sulvanite-type Cu3TaS4 (P-43m) | r²SCAN | rms vibrational amplitude of copper along a single axis at T = 0 K 0.052 Å | rms vibrational amplitude of tantalum along a single axis at T = 0 K 0.030 Å | rms vibrational amplitude of sulfur along a single axis at T = 0 K 0.050 Å
alpha-CaZn2P2O8, T = 300 K | r²SCAN | phononic part of the thermal conductivity 2.2 W m-1 K-1 | κL (isotopically pure) 2.2 W m-1 K-1 | phonon thermal conductivity for a grain size of 100 nm 1.7 W m-1 K-1 | phononic thermal diffusivity 0.99 mm²/s | constant-volume volumetric heat capacity ρc_v 2.23 MJ/(m³ K) | anharmonic phonon linewidth as a percentage of phonon frequency (weighted by heat capacity) 3.5
AlGaMgO4 (P4122), T = 300 K | r²SCAN | lattice thermal conductivity (κl) along [100] 39 W m-1 K-1 | lattice thermal conductivity along the b axis 39 W m-1 K-1 | phonon thermal conductivity parallel to c 40 W m-1 K-1
BiCa2F (P21/c) | r2SCAN + spin-orbit coupling (remark: The undoped crystal's own electrons and holes change the coefficient by 10 μV/K or more up to 10¹⁸ per cm³ at 900 K, and the second set's often at heavier doping and lower temperature too. Those values hang on the gap, and on giving electrons and holes the same relaxation time. r2SCAN usually makes a gap too narrow) | electrical conductivity per relaxation time σ/τ of the undoped material at 600 K 0.00015 ×10¹⁸ per Ω m s | electrical conductivity per relaxation time σ/τ of the undoped material at 900 K 0.0094 ×10¹⁸ per Ω m s
Nb2FePtSn2 (I-42d) | r2SCAN + spin-orbit coupling (remark: The undoped crystal's own electrons and holes change the coefficient by 10 μV/K or more up to 10¹⁸ per cm³ at 600 K and up to 10¹⁹ at 900 K, and the second set's often at heavier doping and lower temperature too. Those values, of which some even have their sign reversed, hang on the gap, and on giving electrons and holes the same relaxation time. HSE06 gives these bands a gap of 1.08 eV) | intrinsic Seebeck coefficient at 600 K with DOS scattering -581 uV/K | intrinsic Seebeck coefficient at 900 K with DOS scattering -388 uV/K
SnCa5S6 (C2/m), T = 300 K | r²SCAN | median MFP of heat-carrying phonons 15 nm | median velocity of the phonons responsible for heat conduction 2.8 km/s | median lifetime of the phonons responsible for heat conduction 5.3 ps
TeO3 (C2/m), electrons | r2SCAN + spin-orbit coupling | absolute Seebeck coefficient S(T = 300 K) at doping level N = 1e+18 cm⁻³ -396 uV/K | absolute Seebeck coefficient S(T = 300 K) at doping level N = 1e+19 cm⁻³ -206 uV/K | absolute Seebeck coefficient S(T = 300 K) at doping level N = 1e+20 cm⁻³ -66 uV/K
Cr4AlAgSe8 (F-43m) | r²SCAN | rms vibrational amplitude of silver along a single axis at T = 298 K 0.111 Å | rms vibrational amplitude of aluminum along a single axis at T = 298 K 0.088 Å | rms vibrational amplitude of chromium along a single axis at T = 298 K 0.085 Å | rms vibrational amplitude of selenium along a single axis at T = 298 K 0.087 Å
Hf7ZrO16 (P1) | r²SCAN (remark: signs depend on the cell's orientation) | second-order nonlinear coefficient d16 3.51 pm/V | second-order nonlinear coefficient d12 -3.42 pm/V | second-order nonlinear coefficient d13 3.19 pm/V | second-order nonlinear coefficient d23 -3.13 pm/V | second-order nonlinear coefficient d11 0.33 pm/V | second-order nonlinear coefficient d22 -0.21 pm/V
MoTe2 (P-6m2) | r2SCAN+rVV10 and r2SCAN | single-crystal elastic constant C11 126 GPa | single-crystal elastic constant C12 34.2 GPa | single-crystal elastic constant C13 13.7 GPa | single-crystal elastic constant C33 34.9 GPa | single-crystal elastic constant C44 9.3 GPa
YSc3B4O12 (P-1), T = 600 K | r²SCAN | lattice thermal conductivity (κl) along [100] 4.2 W m-1 K-1 | lattice thermal conductivity along the b axis 3.8 W m-1 K-1 | phonon thermal conductivity parallel to c 3.8 W m-1 K-1
Sr2BN2I (P21/m), T = 300 K | r²SCAN | lattice thermal conductivity (κl) along [100] 1.1 W m-1 K-1 | lattice thermal conductivity along the b axis 3.0 W m-1 K-1 | phonon thermal conductivity parallel to c 0.99 W m-1 K-1
NaSrBO3 (P21/c) | r²SCAN | rms vibrational amplitude of sodium along a single axis at T = 298 K 0.099 Å | rms vibrational amplitude of strontium along a single axis at T = 298 K 0.087 Å | rms vibrational amplitude of boron along a single axis at T = 298 K 0.079 Å | rms vibrational amplitude of oxygen along a single axis at T = 298 K 0.102 Å
rhombohedral β-CuSCN | r²SCAN (remark: signs depend on the cell's orientation) | second-order nonlinear coefficient d33 -31.0 pm/V | second-order nonlinear coefficient d31 6.94 pm/V | second-order nonlinear coefficient d22 -5.54 pm/V
pyrochlore iridate Ir2Y2O7 | r²SCAN | vibrational free energy F_vib at T = 50 K 66 meV per atom | vibrational free energy F_vib at T = 100 K 65 meV per atom | vibrational free energy F_vib at T = 200 K 56 meV per atom | vibrational free energy F_vib at T = 298 K 40 meV per atom | vibrational free energy F_vib at T = 600 K -45 meV per atom | vibrational free energy F_vib at T = 1000 K -214 meV per atom
ZnGeAsP (R3m), T = 600 K | r²SCAN | median phonon group velocity (heat-carrying modes, minimum-κ direction) 1.5 km/s | median phonon scattering time for heat-carrying modes in the direction of poorest heat conduction 32 ps